{"formula": "α-CaF2(110) deposited on monoclinic LaTaO4(001), fit 2", "xc": "r²SCAN+rVV10 with HSE06 band edges", "ΔEv (CaF2 relative to LaTaO4) [eV]": -2.76, "ΔEc (CaF2 relative to LaTaO4) [eV]": 1.73}